With r²SCAN, we obtain for CuNb₂O₆ (copper niobate) (P4₂/mnm) a net moment of 0.11 μB per atom.

Calculations on Co4Ge (C2/c) (spins ferromagnetic) with GGA-PBEsol yield a net moment of 0.96 μB per atom.